RPBE gives an ordered alloy with V substituting for 1 of 8 Ti atoms in TiN (space group #225) (neutral Ti7VN8 cell of symmetry Fm-3m, in tension along [100], other stresses relaxed) a true tensile stress at 13.6% strain of 28.2 GPa, a true tensile stress at 15% strain of 28.1 GPa and a true tensile stress at 17.5% strain of 27.3 GPa.
rev-vdW-DF2 predicts that Si3H8(ads) → SiH3SiH2(ads) + SiH3(ads) on Mo3Si(110) (Si termination, F precoverage 14.8 nm⁻²) (slab area 1.35 × 10⁻¹⁴ cm² per cell) (remark: this method missed its lab check on clean surfaces' barriers; the surface itself rearranges; the layer rearranges into a lower form than its reference; it may split as it lands; the layer has a lower arrangement that the search missed; counts from the reactant's rearranged layer; the top may be too high, as its layer is in a higher form than the reactant's; may include a further rebuilding of the surface; the barrier may be too low, as DFT didn't follow the whole path; an earlier saddle may be higher) has an intrinsic activation energy of the surface step, from the adsorbed reactant of 3.03 eV.
LDA on r2SCAN+rVV10 geometries gives the Pt(111)/w-Al0.67Sc0.33N(0001)/Pt(111) capacitor in short circuit (8 cation planes thick, ordered alloy with zigzag chains of the rarer cation, fcc Pt strained to fit the film, abrupt single-domain model, with Nb in place of the metal of the electrode's first plane at its top interface) (remark: not checked against measurements; an electrode reconstructed; such voltages were far off in lab checks, mostly with the wrong sign) a top-minus-bottom electron barrier asymmetry at D = 0, expressed as a voltage of -0.71 V.
RPBE//r2SCAN+rVV10 gives the reaction O-H* + Ti(NMe2)4 → O-Ti(NMe2)3* + HNMe2 (first ligand exchange) on hydroxylated monoclinic ZrO2(-111) with 2.3 singly coordinated (terminal) OH, 2.3 bridging OH and 2.3 H2O per nm² (slab model with a 1.33 nm² lateral cell) (remark: not checked against measurements) an E_ads before reaction (negative = bound) of 0.66 eV, an energy of the separated products relative to the separated reactants of -0.05 eV, a reaction energy ΔE, separated reactants → separated products, at the most favorable site found of 0.36 eV, an energy of the adsorbed products relative to the separated reactants, before desorption of 0.85 eV and an E_des (product) of -0.90 eV.
HSE06 hybrid DFT gives a vacant O site adjacent to La incorporated on the Zr sublattice in zircon-type ZrSiO4 (charge 0, spin 1/2, about Cs symmetry, nucleus: O with 1 Si at 1.63 Å and 2 Zr at 2.13 to 2.34 Å, 3.3 Å from the atom with the most spin, mean of 2 alike) (remark: this charge is never the stable one; the sign means little, as η is near 1) an e²qQ/h for ¹⁷O of -2.96 MHz and an asymmetry parameter of the electric-field-gradient (EFG) tensor of 0.91.
DFT (PBEsol) gives a two-dimensional TaOBr2 monolayer with the NbOI2-type lattice (paraelectric phase, on the ferroelectric lattice) (remark: not checked against measurements; it has no polar well) a total energy with respect to the polar structure of 0.0 meV per 8-atom cell.
DFT-LDA predicts that a two-dimensional SnSe monolayer with the SnS-type lattice (at +4% strain along the armchair axis with the other axis held, in a form that is relaxed from a start with the two planes slid opposite ways, and the metals close together between the chalcogens, on the polar form's lattice) (remark: not checked against measurements) has an E_tot w.r.t. the polar form of 261.24 meV per 4-atom cell.
r2SCAN meta-GGA predicts that Rh in an interstitial position in 4H-SiC (space group #186) (4H host, defect charge +3) (remark: such values missed their lab check; the frozen core may make Si's shifts 10 to 20% too large) has an initial-state contribution to the Si 2p XPS binding-energy shift from the pristine crystal, averaged over 3 atoms 2.2 Å from the defect centre of 2.16 eV, an initial-state contribution to the Si 2p XPS binding-energy shift from the pristine crystal, averaged over 3 atoms 2.7 Å from the defect centre of 1.42 eV and an initial-state contribution to the Si 2p XPS binding-energy shift from the pristine crystal, averaged over 3 atoms 3.6 Å from the defect centre of 1.13 eV.
a mean-field microkinetic model on optB88-vdW//rev-vdW-DF2 (worse than guessing on published processes) gives thermal ALD of Cu on Cu(111) from [CuCl]3, then HCHO (doses: 10 Pa for 2 s then 100 Pa for 10 s, with 5 s purges) (remark: this model missed its lab check; growth may be false or begin too cold, as the functionals may put it too far downhill; no growth of Cu) a net growth per cycle (GPC) of Cu at 100 °C of 0.00 atoms/nm², a net growth per cycle (GPC) of Cu at 200 °C of 0.00 atoms/nm², a net growth per cycle (GPC) of Cu at 300 °C of 0.00 atoms/nm² and a net growth per cycle (GPC) of Cu at 400 °C of 0.011 atoms/nm².
rev-vdW-DF2 gives the reaction CH3OH* → CH3O* + H* on Mo(110) precovered with 1.8 CH2CHCHCH2 per nm² (1.12 nm² cell) (remark: not checked against measurements; the layer has a lower arrangement that the search missed) a reaction energy relative to isolated adsorbed species, without coadsorbate interactions of -1.67 eV.
r2SCAN on HSE06 geometries gives W incorporated on the Hf sublattice adjacent to Sr incorporated on the Hf sublattice in ZrHfO4 (space group #7) (polar orthorhombic phase, Hf and Zr in alternate (001) planes, charge -2, spin 1, about C1 symmetry, nucleus: O with 1 W at 2.07 Å, 1 Hf at 2.13 Å and 1 Zr at 2.15 Å, 2.07 Å from the atom with the most spin) (remark: in a test radical the isotropic part was over 25% off the all-electron value) an isotropic ¹⁷O hyperfine constant A_iso of -1.85 MHz and an A_dip(¹⁷O) (A∥ = A_iso + 2A_dip) of 1.69 MHz.
r2SCAN+rVV10 predicts that the band of the Si-O stretch of OH bonded to Si (mixed with the motion of the slab's own bonds; the lower in wavenumber of 2 such; one mode per cell) at the reacting site before the step O-H* + O-HfI3* → (O)2HfI2* + HI (earlier: HfI4 binds at O-H and loses I as HI) on a-SiO2 surface at a coverage of 4.1 OH/nm² (computational cell 1.5 nm² in area) (remark: such values missed their lab check in r2SCAN+rVV10; one small patch, and a learned potential made the glass) has a harmonic vibrational frequency of 980 1/cm and a harmonic band position after H → D exchange of 957 1/cm.
HSE06 hybrid DFT gives Na incorporated on the Al sublattice in sapphire (Al2O3) (charge 0, spin 1, about C1 symmetry, nucleus: Al with 6 O at 1.81 to 2.02 Å, 1.88 Å from the atom with the most spin, mean of 2 alike) (remark: the isotropic part lacks core polarization) an aluminum-27 A-tensor principal value closest to zero of -12.4 MHz, an intermediate-magnitude principal component of A(²⁷Al) of -13.8 MHz and a principal ²⁷Al hyperfine coupling of largest magnitude of -14.0 MHz.
rev-vdW-DF2//r2SCAN+rVV10 gives the etch step (*Si)2(*SiH)Si• + HBr(g) → (*Si)2(*SiH)SiBr + H(g) (the dangling bond taking Br from HBr) on hydrogen-passivated Si(100)-2×1 surface with one hydrogen atom on each dimer atom (simulation box with 1.18 nm² in-plane area) (remark: not checked against measurements) an adsorption energy E_ads before reaction (negative = exothermic) of -0.36 eV, a ΔE_rxn with reactants and products at infinite separation of 0.32 eV, a reaction energy before product desorption (relative to isolated reactants) of 0.27 eV and an energy required to desorb the volatile reaction product of 0.04 eV.
RPBE on r2SCAN geometries gives Ga-for-Ni substitution in amorphous Ni55W45 (avg. over sites) (remark: the same calculation in r2SCAN missed its lab check; a learned potential made the glass; some hops end in hardly any well; only 2 sites gave a value; sites were chosen for an easy hop of the host's atom) an activation energy of the vacancy hop relative to that of Ni itself (difference in barriers minus vacancy binding) of -0.23 eV.
rev-vdW-DF2 gives CH3 adsorbed on Si-terminated NiSi2(111) precovered with 3.5 CH3 per nm² (1.15 nm² cell) a shortest C–Si bond length between adsorbate and surface of 1.90 Å and an internal C-H bond length of the adsorbate of 1.10 Å.
r2SCAN molecular dynamics gives a recoiling Sb atom in Sb2Te3 (tetradymite structure, bonded to 6 Te, 140-atom cell at 0 K, at r2SCAN+rVV10's lattice, kicked along [-1 0.39 0.61 0.14], 19° from pointing at a bonded neighbour, on a line that passes 1.0 Å from the Te atom 2.8 Å ahead) a max. KE of any other atom (E_PKA = 18.8 eV) of 12.0 eV, a max. KE of any other atom (E_PKA = 20.6 eV) of 13.2 eV, a max. KE of any other atom (E_PKA = 24.8 eV) of 15.6 eV, a max. KE of any other atom (E_PKA = 27.1 eV) of 17.0 eV and a max. KE of any other atom (E_PKA = 29.7 eV) of 18.4 eV.
HSE06 hybrid DFT gives a Si-on-N antisite adjacent to Mg incorporated on the Si sublattice in β-Si3N4 (space group #176) (-2 charge state, spin-1/2, at the N site with 3 Si neighbors at an average distance of 1.74 Å, near-Cs symmetry) a spin population summed over all Mg atoms of 0.11 electrons, a spin population summed over all N atoms of 0.28 electrons and a spin population summed over all Si atoms of 0.61 electrons.
r2SCAN-D4//ωB97X-D3(BJ) gives gaseous CoCp(CO)(py)⁻ (doublet, anion of: carbonyl(cyclopentadienyl)(pyridine)cobalt) an electronic energy of the quartet relative to the doublet of 0.38 eV.
HSE06 hybrid DFT predicts that an oxygen divacancy in m-HfO2 (at O sites with 4 Hf neighbors (average 2.20 Å) and 4 Hf neighbors (average 2.20 Å), spin moment 1 μB in the -1 charge state and 0 μB in the -2 charge state) (remark: the spin is unsure; the host also self-traps holes; such energies were too low in their lab check) has a classical (Franck-Condon) emission energy for radiative hole capture at charge -2 of 4.68 eV.
HSE06+D3(BJ) gives the O interstitial near the amorphous HfO2/monolayer MoS2 interface (5.5 Å deep in the a-HfO2 layer measured from interface 1, with bonds to 1 Hf and 1 O when charged +1, and to 3 Hf when charged -2) (remark: one site in one model; a metastable level; includes a wider rearrangement of the stack; the defect moves or rebonds away from this site; its depth differs with its charge; this method missed its lab check; includes rebonding) a mass-weighted atomic displacement on charge capture or emission, ΔQ (0/-1) of 13.4 amu^½ Å.
r2SCAN meta-GGA predicts that interstitial Rh (Rh_i) diffusion in cubic NbC (space group #225) has a Bader charge of Rh in the lowest-energy configuration of -0.16 e, a magnetic moment of Rh in the lowest-energy state of 0 μ_B, a ground-state relaxation volume of 23.4 Å^3, a nearest rhodium-carbon separation in the lowest-energy state of 2.06 Å and a nearest rhodium-niobium separation in the lowest-energy state of 2.36 Å.
HSE06 on r2SCAN+rVV10 geometries predicts that tetragonal (P42/nmc) Hf0.5Zr0.5O2 co-doped with 6.25 at.% Ba and 12.5 at.% Nb (cation basis) (relaxed lattice parameters and positions (zero stress), one Hf13Zr13Nb4Ba2O64 SQS, no configurational averaging) (remark: not checked against measurements; the tetragonal cell is distorted, and is tetragonal only on average) has a highest occupied electronic level measured from that of the polar Pca2_1 structure, with energies lined up at the anions of -0.30 eV and a ΔE_CBM vs polar Pca21 phase (anion alignment) of 0.17 eV.
r2SCAN meta-GGA gives a free-standing 0.76 nm thick (10-10) film of Ni2Al3 (space group P-3m1) (7 atomic layers, both faces Al-terminated, 300 K, current along [0001]) (remark: not checked against measurements) a Sharvin conductance per unit width with EF shifted by -0.2 eV of 2.90 G₀/nm, a Sharvin conductance per unit width with EF shifted by -0.1 eV of 2.82 G₀/nm, a Sharvin conductance per unit width with EF shifted by +0.1 eV of 3.28 G₀/nm and a Sharvin conductance per unit width with EF shifted by +0.2 eV of 3.60 G₀/nm.
r2SCAN meta-GGA predicts that a freestanding 1.94-nm-thick (001)-oriented thin film of tetragonal ZrAl3 (space group #139) (D0_23 structure, 13-layer slab, both surfaces Al-terminated, cut plane 2.14 Å above the next mixed Al/Zr layer) has a relaxed d_1,2 (top layer = 1) of 2.087 Å, a relaxed d_2,3 (top layer = 1) of 0.056 Å and a relaxed d_3,4 (top layer = 1) of 2.058 Å.
r2SCAN + T-matrix and Boltzmann transport predicts that interstitial F in zinc-blende AlP (space group F-43m) (charge -1, no free-carrier scattering, 1e20 defects/cm³) (remark: this method missed its lab check on dopants that give free carriers; the defect's scattering is probably a little low; rough, as an atom is too loosely held to be harmonic) has an avg. phonon-defect scattering rate (ΔIFC only, f = 1 THz) of 0.24 ns⁻¹, an avg. phonon-defect scattering rate (ΔIFC only, f = 1.5 THz) of 2.8 ns⁻¹, an avg. phonon-defect scattering rate (ΔIFC only, f = 2 THz) of 160 ns⁻¹, an avg. phonon-defect scattering rate (ΔIFC only, f = 3 THz) of 94 ns⁻¹, an avg. phonon-defect scattering rate (ΔIFC only, f = 4 THz) of 110 ns⁻¹ and an avg. phonon-defect scattering rate (ΔIFC only, f = 6 THz) of 60 ns⁻¹.
HSE06-D3(BJ)//r2SCAN+rVV10 gives the reaction PH2C(CH3)3(g) → PHC(CH3)3* + H* (dissociative adsorption) at the two atoms of one dimer (bare As and bare As) on clean GaAs(001)-β2(2×4) (one of the top dimers, in-plane cell area 2.55 nm²) (remark: r2SCAN+rVV10 missed its lab check on barriers) a saddle-point energy relative to the separated reactants of 0.24 eV and a reverse barrier relative to an intermediate state of 0.94 eV.
r2SCAN+rVV10 predicts that the etch step (*Ge)2(*GeH)Ge• + F2(g) → (*Ge)2(*GeH)GeF + F(g) (the dangling bond taking F from F2) on hydrogen-passivated Ge(100)-2×1 surface with one hydrogen atom on each dimer atom (simulation box with 1.28 nm² in-plane area) (remark: this method missed its lab check on barriers; no saddle was found; semilocal DFT tends to lower or remove radicals' barriers) has a ΔE‡ relative to the initial state of the path of 0.00 eV.
r2SCAN on r2SCAN+rVV10 geometries gives the reaction Ge-O + HCl → Ge-Cl + H-O of one molecule with one Ge-O bond in a-GeO2 (attack on Ge bonded to 4 O, cleaving one typical 1.74 Å bond to O that bridges 2 Ge at 126°) (remark: not checked against measurements; a learned potential made the glass) a pre-reactive complex energy relative to the separated reactants (free molecule and empty glass) of 0.08 eV.
HSE06 hybrid DFT predicts that Zn incorporated on the Ga sublattice adjacent to Al incorporated on the Ga sublattice in wurtzite GaN (space group #186) (charge 0, spin 1/2, about C1 symmetry, nucleus: Al with 4 N at 1.86 to 1.91 Å, part of the defect, 3.83 Å from the atom with the most spin) has a ²⁷Al quadrupolar coupling constant of -2.67 MHz, an asymmetry parameter of the electric-field-gradient (EFG) tensor of 0.61 and a Voronoi spin population of the atom of -0.001 electrons.
G0W0@ωB97X-D3(BJ)//ωB97X-D3(BJ) predicts that gaseous BaMe2 (name: dimethylbarium) (remark: not checked against measurements) has a BE of occupied level 2 (levels counted from the highest, degeneracies grouped) of 7.0 eV, a BE of occupied level 3 (levels counted from the highest, degeneracies grouped) of 11.6 eV and a BE of occupied level 4 (levels counted from the highest, degeneracies grouped) of 19.4 eV.
BEEF-vdW on rev-vdW-DF2 geometries gives an ordered monolayer of the alkyne C14H26 (R-C≡CH → RCC* + ½ H2, R = dodecyl) on adsorbate-free NiAl(110) (remark: not checked against measurements; a small difference, which magnifies errors) a differential reaction energy per molecule from 3.46 to 4.33 molecules/nm² (negative = favorable) of -2.8 eV.